{"formula": "H₃PO₄-assisted reaction of H2O with Si(SiH₃)₃-H (Si cluster model) that breaks the Si–H bond in aqueous solution", "case": "direct reaction in 1 M etchant without forming an adduct, 3 extra explicit solvent waters", "xc": "B3LYP-D4/C-PCM", "remark": "this method missed its lab check", "free energy difference at 25 °C between the two points that fix the ωB97M-V barrier (upper minus lower) [kJ/mol]": 149.4}
{"formula": "aqueous cleavage of the Si-Si bond of Si(OSiH3)3-SiH3 (a cluster model of silicon under its native oxide) by HF", "case": "1 M etchant, 3 more waters treated explicitly, associative channel", "xc": "B3LYP-D4/C-PCM", "remark": "this method missed its lab check", "free energy difference at 25 °C between the two points that fix the ωB97M-V barrier (upper minus lower) [kJ/mol]": 125.5}
{"formula": "Ge–H bond oxidation in GeH₃-H by aqueous peracetic acid (PAA)", "case": "single-step oxidation in 1 M etchant, 3 extra water molecules treated explicitly", "xc": "B3LYP-D4/C-PCM", "remark": "this method missed its lab check; B3LYP-D4 and ωB97M-V disagree, so the saddle may be misplaced; ωB97M-V's barriers for Ge and SiGe are far above those from measured etch rates", "free energy difference at 25 °C between the two points that fix the ωB97M-V barrier (upper minus lower) [kJ/mol]": 93.8}
{"formula": "the aqueous cleavage of the Hf-N bond of Hf(OH)3-NH2 (a cluster model of the oxidised surface of a nitride of Hf) by HF with H3O⁺", "case": "3 further explicit waters, etchant at 1 mol/L, its parts already together, a path on which the metal first binds the new group", "xc": "B3LYP-D4/C-PCM", "remark": "this method missed its lab check; the metal has fewer neighbors than in many solids, so may react far more easily than its film; the metal may hold too few waters; ωB97M-V's barriers on metals are below measured ones", "free energy difference at 25 °C between the two points that fix the ωB97M-V barrier (upper minus lower) [kJ/mol]": 50.0}
{"formula": "Si-H bond cleavage in Si(GeH₃)(OH)₂-H (a cluster model of SiGe) by F⁻ in aqueous solution", "case": "1 M etchant, 3 more waters treated explicitly, associative channel", "xc": "B3LYP-D4/C-PCM", "remark": "this method missed its lab check", "free energy difference at 25 °C between the two points that fix the ωB97M-V barrier (upper minus lower) [kJ/mol]": 82.2}
{"formula": "reaction of aqueous NH₃ with SiH(SiH₃)₂-H (a cluster model of silicon) that breaks the Si-H bond", "case": "direct reaction in 1 M etchant without forming an adduct, 3 extra explicit solvent waters", "xc": "B3LYP-D4/C-PCM", "remark": "this method missed its lab check; rough, as its top isn't a saddle", "free energy difference at 25 °C between the two points that fix the ωB97M-V barrier (upper minus lower) [kJ/mol]": 169.1}
{"formula": "aqueous oxidation of the Si-H bond of Si(SiH3)(NH2)(OH)-H (a cluster model of silicon with nitrogen) by HO2⁻", "case": "stepwise oxidation mechanism, 3 additional explicit waters, etchant concentration 1 mol/L", "xc": "B3LYP-D4/C-PCM", "remark": "this method missed its lab check; probably overstates the barrier, as another protonated group would leave first", "free energy difference at 25 °C between the two points that fix the ωB97M-V barrier (upper minus lower) [kJ/mol]": 41.4}
{"formula": "Si-N bond breaking by HF₂⁻(aq) in SiCN modeled as a Si(NH₂)₃-N(CH₃)₂ cluster", "case": "1 M etchant, 3 more waters treated explicitly, associative channel", "xc": "B3LYP-D4/C-PCM", "remark": "this method missed its lab check; ωB97M-V's Si-N barriers are far below those from measured etch rates", "free energy difference at 25 °C between the two points that fix the ωB97M-V barrier (upper minus lower) [kJ/mol]": 27.4}
{"formula": "aqueous cleavage of the Si-N bond of Si(NH2)3-NH2 (a cluster model of silicon nitride) by water (helped by acetic acid)", "case": "1 M etchant, 3 more waters treated explicitly, associative channel", "xc": "B3LYP-D4/C-PCM", "remark": "this method missed its lab check; ωB97M-V's Si-N barriers are far below those from measured etch rates", "free energy difference at 25 °C between the two points that fix the ωB97M-V barrier (upper minus lower) [kJ/mol]": 26.1}
{"formula": "the aqueous cleavage of the Si-O bond of Si(OSiH3)2(OH)-OSiH3 (a cluster model of SiO2) by water (helped by H3PO4)", "case": "3 further explicit waters, etchant at 1 mol/L, associative path", "xc": "B3LYP-D4/C-PCM", "remark": "this method missed its lab check", "free energy difference at 25 °C between the two points that fix the ωB97M-V barrier (upper minus lower) [kJ/mol]": 77.4}
{"formula": "aqueous cleavage of the Si-O bond of Si(C2H5)(OH)2-OSiH3 (a cluster model of a low-k film or a silane's monolayer) by HF2⁻", "case": "1 M etchant, 3 more waters treated explicitly, associative channel", "xc": "B3LYP-D4/C-PCM", "remark": "this method missed its lab check; a lower path may exist", "free energy difference at 25 °C between the two points that fix the ωB97M-V barrier (upper minus lower) [kJ/mol]": 72.3}
{"formula": "OH⁻-mediated Si–N bond breaking in the SiH(OH)₂-NHSiH₃ cluster model of silicon nitride in water", "case": "1 M etchant, 3 more waters treated explicitly, associative channel", "xc": "B3LYP-D4/C-PCM", "remark": "this method missed its lab check; ωB97M-V's Si-N barriers are far below those from measured etch rates", "free energy difference at 25 °C between the two points that fix the ωB97M-V barrier (upper minus lower) [kJ/mol]": 66.3}
{"formula": "Ge(GeH₃)₂(SiH₃)-H + HO₂⁻ reaction (Ge-H oxidation in water, cluster model of SiGe)", "case": "single-step oxidation in 1 M etchant, 3 extra water molecules treated explicitly", "xc": "B3LYP-D4/C-PCM", "remark": "this method missed its lab check; B3LYP-D4 and ωB97M-V disagree, so the saddle may be misplaced; ωB97M-V's barriers for Ge and SiGe are far above those from measured etch rates", "free energy difference at 25 °C between the two points that fix the ωB97M-V barrier (upper minus lower) [kJ/mol]": 96.0}
{"formula": "oxidative attack of aqueous HO₂⁻ on the Si–Ge bond of the SiH(GeH₃)(SiH₃)–GeH₃ cluster model of SiGe", "case": "stepwise oxidation mechanism, 3 additional explicit waters, etchant concentration 1 mol/L", "xc": "B3LYP-D4/C-PCM", "remark": "this method missed its lab check; ωB97M-V's barriers for Ge and SiGe are far above those from measured etch rates", "free energy difference at 25 °C between the two points that fix the ωB97M-V barrier (upper minus lower) [kJ/mol]": 59.7}
{"formula": "aqueous cleavage of the Hf-O bond of Hf(OH)3-OAl(OH)2(H2O) (a cluster model of doped or mixed HfO2) by H2O2 (keeping its O-O bond)", "case": "3 additional explicit waters, etchant concentration 1 mol/L, via initial coordination of the entering group to the metal", "xc": "B3LYP-D4/C-PCM", "remark": "this method missed its lab check; the metal has fewer neighbors than in many solids, so may react far more easily than its film; the metal may hold too few waters; ωB97M-V's barriers on metals are below measured ones; forms with a further bridge, which can be much lower, were left out", "free energy difference at 25 °C between the two points that fix the ωB97M-V barrier (upper minus lower) [kJ/mol]": 36.8}
{"formula": "aqueous oxidation of the Si-Si bond of Si(OH)-Si across the dimer of a nine-atom cage cut from Si(100) and capped with H (a cluster model of silicon) by peracetic acid", "case": "stepwise oxidation mechanism, 3 additional explicit waters, etchant concentration 1 mol/L", "xc": "B3LYP-D4/C-PCM", "remark": "this method missed its lab check", "free energy difference at 25 °C between the two points that fix the ωB97M-V barrier (upper minus lower) [kJ/mol]": 72.9}
{"formula": "In–N bond cleavage in InCl₂(H₂O)-NH₂ (a cluster model of InN) by HF in aqueous solution", "case": "3 additional explicit waters, etchant concentration 1 mol/L, via initial coordination of the entering group to the metal", "xc": "B3LYP-D4/C-PCM", "remark": "this method missed its lab check; the metal has fewer neighbors than in many solids, so may react far more easily than its film; the metal may hold too few waters; ωB97M-V's barriers on metals are below measured ones", "free energy difference at 25 °C between the two points that fix the ωB97M-V barrier (upper minus lower) [kJ/mol]": 59.5}
{"formula": "Si–O bond cleavage in Si(OH)₃-OPO(OH)₂ (a cluster model of phosphosilicate glass) by H₃PO₄ in aqueous solution", "case": "1 M etchant, 3 more waters treated explicitly, associative channel", "xc": "B3LYP-D4/C-PCM", "remark": "this method missed its lab check", "free energy difference at 25 °C between the two points that fix the ωB97M-V barrier (upper minus lower) [kJ/mol]": 46.3}
{"formula": "Ga-As hydrolysis step in acidic wet etching of GaAs (modeled by the GaCl₂(H₂O)-AsH₂ cluster) with aqueous H₃O⁺", "case": "3 extra explicit H2O, [etchant] = 1 M, hydrolysis pathway", "xc": "B3LYP-D4/C-PCM", "remark": "this method missed its lab check; the metal has fewer neighbors than in many solids, so may react far more easily than its film; the metal may hold too few waters; ωB97M-V's barriers on metals are below measured ones", "free energy difference at 25 °C between the two points that fix the ωB97M-V barrier (upper minus lower) [kJ/mol]": 50.8}
{"formula": "splitting of the silicon–nitrogen bond of Si(NH₂)₂-NH in the Si(NH₂)₂NH(SiH₂NH) ring, a molecular model of silicon nitride, on reaction with OH⁻ in water", "case": "1 M etchant, 3 more waters treated explicitly, associative channel", "xc": "B3LYP-D4/C-PCM", "remark": "this method missed its lab check; ωB97M-V's Si-N barriers are far below those from measured etch rates", "free energy difference at 25 °C between the two points that fix the ωB97M-V barrier (upper minus lower) [kJ/mol]": 61.2}
{"formula": "aqueous cleavage of the Hf-O bond of Hf(OH)3-OY(OH)2(H2O) (a cluster model of doped or mixed HfO2) by F⁻", "case": "3 additional explicit waters, etchant concentration 1 mol/L, via initial coordination of the entering group to the metal", "xc": "B3LYP-D4/C-PCM", "remark": "this method missed its lab check; the metal has fewer neighbors than in many solids, so may react far more easily than its film; the metal may hold too few waters; ωB97M-V's barriers on metals are below measured ones; forms with a further bridge, which can be much lower, were left out", "free energy difference at 25 °C between the two points that fix the ωB97M-V barrier (upper minus lower) [kJ/mol]": 45.2}
{"formula": "Si-Si bond-breaking attack of OH⁻(aq) on the Si(SiH₃)(OH)₂-SiH₃ cluster model of silicon", "case": "1 M etchant, 3 more waters treated explicitly, associative channel", "xc": "B3LYP-D4/C-PCM", "remark": "this method missed its lab check", "free energy difference at 25 °C between the two points that fix the ωB97M-V barrier (upper minus lower) [kJ/mol]": 57.9}
{"formula": "the aqueous cleavage of the Si-C bond of Si(OH)3-CH2NH2 (a cluster model of a low-k film, as made or after a plasma) by HF", "case": "3 further explicit waters, etchant at 1 mol/L, associative path", "xc": "B3LYP-D4/C-PCM", "remark": "this method missed its lab check", "free energy difference at 25 °C between the two points that fix the ωB97M-V barrier (upper minus lower) [kJ/mol]": 138.7}
{"formula": "aqueous cleavage of the In-O bond of In(OH)2(H2O)-OGa(OH)2(H2O) (a cluster model of an oxide of In, Ga, Zn or Sn, such as IGZO or ITO) by HF", "case": "3 additional explicit waters, etchant concentration 1 mol/L, via initial coordination of the entering group to the metal", "xc": "B3LYP-D4/C-PCM", "remark": "this method missed its lab check; the metal has fewer neighbors than in many solids, so may react far more easily than its film; the metal may hold too few waters; ωB97M-V's barriers on metals are below measured ones; forms with a further bridge, which can be much lower, were left out", "free energy difference at 25 °C between the two points that fix the ωB97M-V barrier (upper minus lower) [kJ/mol]": 35.6}
{"formula": "Sn–O bond cleavage in Sn(OH)₃-OSn(OH)₃ (a cluster model of SnO₂) by HF in aqueous solution", "case": "no further explicit waters, etchant at 1 mol/L, a path on which the metal first binds the new group", "xc": "B3LYP-D4/C-PCM", "remark": "this method missed its lab check; the metal has fewer neighbors than in many solids, so may react far more easily than its film; the metal may hold too few waters; ωB97M-V's barriers on metals are below measured ones; forms with a further bridge, which can be much lower, were left out", "free energy difference at 25 °C between the two points that fix the ωB97M-V barrier (upper minus lower) [kJ/mol]": 66.3}
{"formula": "Hf–O bond cleavage in Hf(OH)₃-OHf(OH)₃ (a cluster model of HfO₂) by HBr in aqueous solution", "case": "via initial addition of the incoming ligand to the metal, 1 M etchant as a preformed complex, 3 added explicit waters", "xc": "B3LYP-D4/C-PCM", "remark": "this method missed its lab check; the metal has fewer neighbors than in many solids, so may react far more easily than its film; the metal may hold too few waters; ωB97M-V's barriers on metals are below measured ones; forms with a further bridge, which can be much lower, were left out", "free energy difference at 25 °C between the two points that fix the ωB97M-V barrier (upper minus lower) [kJ/mol]": 45.7}
{"formula": "the aqueous cleavage of the Si-N bond of SiF3-N(SiH3)2 (a cluster model of silicon nitride) by HF with H3PO4", "case": "3 further explicit waters, etchant at 1 mol/L, its parts already together, associative path", "xc": "B3LYP-D4/C-PCM", "remark": "this method missed its lab check; ωB97M-V's Si-N barriers are far below those from measured etch rates", "free energy difference at 25 °C between the two points that fix the ωB97M-V barrier (upper minus lower) [kJ/mol]": 53.3}
{"formula": "the aqueous cleavage of the Al-N bond of Al(OH)2(H2O)-NHAl(OH)2(H2O) (a cluster model of AlN) by acid hydrolysis with H3O⁺", "case": "3 further explicit waters, etchant at 1 mol/L, hydrolysis", "xc": "B3LYP-D4/C-PCM", "remark": "this method missed its lab check; the metal has fewer neighbors than in many solids, so may react far more easily than its film; the metal may hold too few waters; ωB97M-V's barriers on metals are below measured ones; forms with a further bridge, which can be much lower, were left out", "free energy difference at 25 °C between the two points that fix the ωB97M-V barrier (upper minus lower) [kJ/mol]": 61.0}
{"formula": "cleavage of the Si-N bond in Si(NH₂)(OH)₂-NH₂ (a Si3N4 model cluster) by aqueous F⁻", "case": "1 M etchant, 3 more waters treated explicitly, associative channel", "xc": "B3LYP-D4/C-PCM", "remark": "this method missed its lab check; ωB97M-V's Si-N barriers are far below those from measured etch rates", "free energy difference at 25 °C between the two points that fix the ωB97M-V barrier (upper minus lower) [kJ/mol]": 63.5}
{"formula": "oxidation of the Si-Si linkage in Si(SiH₃)₂(OH)-SiH₃ (a molecular model of silicon) in aqueous media with Cl₂ as the oxidant", "case": "single-step oxidation in 1 M etchant, 3 extra water molecules treated explicitly", "xc": "B3LYP-D4/C-PCM", "remark": "this method missed its lab check", "free energy difference at 25 °C between the two points that fix the ωB97M-V barrier (upper minus lower) [kJ/mol]": 55.3}
{"formula": "aqueous oxidation of the Si-H bond of Si(OSiH3)3-H (a cluster model of silicon's native oxide) by HOCl", "case": "stepwise oxidation mechanism, 3 additional explicit waters, etchant concentration 1 mol/L", "xc": "B3LYP-D4/C-PCM", "remark": "this method missed its lab check", "free energy difference at 25 °C between the two points that fix the ωB97M-V barrier (upper minus lower) [kJ/mol]": 97.5}
{"formula": "the aqueous cleavage of the Ge-Ge bond of GeH2F-GeH3 (a cluster model of germanium) by HF2⁻", "case": "3 further explicit waters, etchant at 1 mol/L, associative path", "xc": "B3LYP-D4/C-PCM", "remark": "this method missed its lab check; ωB97M-V's barriers for Ge and SiGe are far above those from measured etch rates", "free energy difference at 25 °C between the two points that fix the ωB97M-V barrier (upper minus lower) [kJ/mol]": 154.1}